Calculated properties

[HSE] V_As defect in the vicinity of the interface between HfO₂ and the In-terminated (001) surface of InAs, 5.0 Å into the InAs from interface 1, the upper cation-terminated (001) face of InAs against HfO2, at a site bonded to 4 In (remark: one site in one model; this method missed its lab check): ε(+3/+1) − E_VBM, InAs = 0.03 eV, (+3/+1) charge transition level below the CBM of InAs = 0.21 eV, ε(+3/+1) − E_VBM, a-HfO₂ = 2.55 eV, (+3/+1) charge transition level below the CBM of amorphous HfO₂ = 3.00 eV